Computed values

r²SCAN+rVV10 run on Hg3Mg3Se4Te2 (P3m1, #156) (remark: doubtful: it includes the strain energy of another functional's geometry) finished: heat of formation = -0.72 eV/atom
DFT (r2SCAN) run on Al2AsGa2N2P (Amm2, #38), Amm2 order with 50% unlike pairs finished: heat of formation = -0.55 eV/atom
hybrid DFT (HSE06) run on Li8O8SnZr (Amm2, #38) finished: heat of formation = -2.23 eV/atom
PET-OMat-S (machine-learned potential) run on Nb6Re7 (R-3m, #166) finished: heat of formation = -0.15 eV/atom
rev-vdW-DF2 run on Ag2C2CaO6 (P-3, #147) finished: heat of formation = -1.51 eV/atom
DFT (LDA) run on BePbPSb (Cc) (remark: doubtful: it includes the strain energy of another functional's geometry) finished: heat of formation = 0.08 eV/atom
rev-vdW-DF2 run on BN2Sc (Aem2, #39) finished: heat of formation = -1.35 eV/atom
DFT (PBEsol) run on ordered PbS0.25Te0.75 (R3m, #160) finished: heat of formation = -0.37 eV/atom
mBEEF run on Al3Cu2Ru (P-3m1, #164) (remark: doubtful: it includes the strain energy of another functional's geometry) finished: heat of formation = -0.52 eV/atom
DFT (LDA) run on Hf2SSe5Sn (Cm, #8) (remark: doubtful: it includes the strain energy of another functional's geometry) finished: heat of formation = -1.01 eV/atom
DFT (LDA) run on Al3Ca2MgPt4 (P-4m2, #115) (remark: doubtful: it includes the strain energy of another functional's geometry) finished: heat of formation = -0.96 eV/atom
DFT (r2SCAN) run on Au3Pd4V (Fmmm, #69) finished: heat of formation = -0.19 eV/atom